the Σ19 (331)[1-10] symmetric tilt grain boundary in bcc Ta was studied in r2SCAN meta-GGA (remark: may depend on the cell's size), where its largest interstitial void radius, measured to the nearest nucleus equals 2.21 Å. Within r2SCAN meta-GGA, the (501)[010] symmetric tilt grain boundary in β-Sn (remark: r2SCAN puts another bulk phase lower; a lower structure may exist; may depend on the cell's size) is found to have a largest interstitial void radius, measured to the nearest nucleus of 2.50 Å. Within r2SCAN meta-GGA, the (22-45) twin boundary of WC-structured TaN (remark: a lower structure may exist) is found to have a largest interstitial void radius, measured to the nearest nucleus of 2.53 Å. Within r2SCAN meta-GGA, the Σ5 (001) twist grain boundary in fluorite CoSi2 (remark: may include another fault beside the boundary; a lower structure may exist) is found to have a largest interstitial void radius, measured to the nearest nucleus of 2.35 Å.